First-principles data

Calculations on Ba2SrIrO6 (C2/m) with DFT-LDA (remark: doubtful: it includes the strain energy of another functional's geometry) yield a ΔE_mix vs. C2/m Ba3IrO6 and C2/m Sr3IrO6 of -74.65 meV per atom.